Computed values

We ran r²SCAN on Li3SbS4 in No. 114 and found that its density ρ is 2.74 g/cm³, its decomposition energy ΔE_d (compound minus competing phases) is 142 meV/atom and its cohesive energy is 3.24 eV/atom.
We ran r²SCAN on Li2CdSiSe2S2 in Pmn21 and found that its density ρ is 3.48 g/cm³, its decomposition energy ΔE_d (compound minus competing phases) is -4 meV/atom and its cohesive energy is 3.54 eV/atom.
When KLi2FeF6 in No. 107 is calculated with r2SCAN+U, the density ρ is 2.81 g/cm³ and the decomposition energy ΔE_d (compound minus competing phases) is 72 meV/atom.
We ran optB86b-vdW on Pd3S4Br2 in No. 12 and found that its density ρ is 5.21 g/cm³ and its decomposition energy ΔE_d (compound minus competing phases) is 31 meV/atom.
We ran r2SCAN+U on Cs4InCrCl8 in I4/mmm and found that its density ρ is 2.16 g/cm³ and its decomposition energy ΔE_d (compound minus competing phases) is 90 meV/atom.
We ran r2SCAN+rVV10 on enargite-type Cu3PS4 and found that its density ρ is 4.29 g/cm³ and its cohesive energy is 3.91 eV/atom.
When B2O3 in No. 5 is calculated with PBE, the density ρ is 0.81 g/cm³, the decomposition energy ΔE_d (compound minus competing phases) is -1444 meV/atom and the cohesive energy is 6.75 eV/atom. In experiments on B2O3 (amorphous, vitreous), the density is 1.8766 g/cm³ (273 K). In experiments on B2O3 (phase not stated), the cohesive energy is 6.5206 eV per atom (298.15 K, enthalpy of atomisation at 298 K).
We ran r2SCAN+rVV10 on CsP in No. 19 and found that its density ρ is 4.00 g/cm³, its decomposition energy ΔE_d (compound minus competing phases) is 5 meV/atom and its cohesive energy is 2.74 eV/atom.